Calculated properties

TiPd3Zn2 (P4/mmm) / MACE-MPA-0 (machine-learned potential) / bulk modulus B: 135 GPa
ScCuSe2 (C2/m) / DFT-LDA / calculated energy band gap: 0.4 eV